Simulation summary

WC predicts that orthorhombic Sc3Se2S in Cmcm (remark: doubtful: it includes the strain energy of another functional's geometry) has an energy of mixing from ScS and ScSe in the P63/mmc structure of 9.377 meV/atom.